DFT results

We ran r2SCAN meta-GGA on SrNiBr6 (R-3) and found that its bulk modulus B0 is 27 GPa.
We ran HSE06 hybrid DFT on Mn2Rh3Ge (P-3m1) (under 6 GPa pressure) and found that its bulk modulus B0 is 216 GPa.
When Zn3N2 (P63/mmc) is calculated with DFT-LDA, the bulk modulus B0 is 169 GPa.
When Cd3HgS2Te2 (Pm) is calculated with Stillinger-Weber (force field), the bulk modulus B0 is 48 GPa.
When ordered RuGe0.4Si0.6 (P2/m) is calculated with MACE-MPA-0 (machine-learned potential), the bulk modulus B0 is 291 GPa.
When BaIn (P-1) is calculated with DFT (PBEsol), the bulk modulus B0 is 21 GPa.
We ran PET-OMat-S (machine-learned potential) on Ag7Au2 (I4/mmm) and found that its bulk modulus B0 is 96 GPa.
We ran PET-OMat-S (machine-learned potential) on MgHf4InC2 (P-6m2) and found that its bulk modulus B0 is 110 GPa.